Simulation summary

1. AlY6Ge2S14 (space group No. 143): r2SCAN net magnetic moment μ 0.00 μB/atom
2. Sc15N17(112) slab (space group No. 123): r2SCAN+rVV10 surface energy γ 1.49 J/m²
3. Bi(HSeO3)(SeO3) (space group Cc): r2SCAN+rVV10 density 5.34 g/cm3, energy above the convex hull of competing phases 27 meV atom⁻¹, cohesive energy of the solid 3.76 eV atom⁻¹
4. La2Ba2Sb3 (space group No. 199): r2SCAN+rVV10 B_0 44 GPa
5. La9C48O8 (space group No. 164): r2SCAN formation energy -0.79 eV atom⁻¹
6. ZnBe2SeS2 (space group Cmc21): r2SCAN+rVV10 density 3.75 g/cm3, energy above the convex hull of competing phases 49 meV atom⁻¹, cohesive energy of the solid 4.10 eV atom⁻¹
7. Th2LaBa2Sb3S2 (space group No. 139): r2SCAN+rVV10 B_0 64 GPa
8. WAgS2I (space group No. 13): G0W0 from r2SCAN (with r2SCAN's spin-orbit coupling added) calculated direct QP gap (G₀W₀+SOC) 1.98 eV, calculated G₀W₀+SOC gap difference E_g(direct) − E_g(fundamental) 0.25 eV
9. Al4ZnPt4Si3 (space group No. 160): revTPSS net magnetic moment μ 0.00 μB/atom
10. HfYB4 (space group No. 191): r2SCAN formation energy -0.86 eV atom⁻¹
11. Pb6Y2HfSn2Te13 (space group P-1), (1-30) surface: r2SCAN+rVV10 surface energy γ 0.35 J/m²
12. ThBeN2 (space group No. 14): r2SCAN net magnetic moment μ 0.00 μB/atom